crystal  symmetry  case  functional  atomic volume [Å³ per atom]
Bi6 Cd8 Cs1 Na1  Pmmm, orthorhombic  -0.75% (001) biaxial strain  PBE  33.4
LaSr4  R-3m  -  PET-OMAD-S (machine-learned potential)  47.2
Ni1 Ru1  Pm-3m, cubic  pressurized to 1.5 GPa  r2SCAN  12.0
Ge1 Sn1  R-3m, rhombohedral  -3% (11-20) biaxial strain  GFN1-xTB (tight binding)  28.0
Cl2 Se3  P2_1/c, monoclinic  -  PET-MAD-S 1.6+D3(BJ) (machine-learned potential)  26.2
Ge1 Si1  Pnma, orthorhombic  uniaxial strain ∥ [010]: +1%  PBE  22.2
Ge1 O6 Sn1 Zn2  R3, rhombohedral  -1.2% (0001) biaxial strain  PET-OMat-S (machine-learned potential)  11.0
Fe2 Lu1 Si2  I4/mmm, tetragonal  -  LAK  14.5